free pair of neutral selenium and tungsten atoms, putative electronic ground state
functional: scalar-relativistic r2SCAN
highest occupied one-electron energy level at an internuclear separation of 1.4 Å: -5.08 eV
highest occupied one-electron energy level at an internuclear separation of 1.5 Å: -4.93 eV
highest occupied one-electron energy level at an internuclear separation of 1.6 Å: -4.78 eV
highest occupied one-electron energy level at an internuclear separation of 1.8 Å: -4.82 eV
highest occupied one-electron energy level at an internuclear separation of 2 Å: -5.06 eV
highest occupied one-electron energy level at an internuclear separation of 2.2 Å: -4.29 eV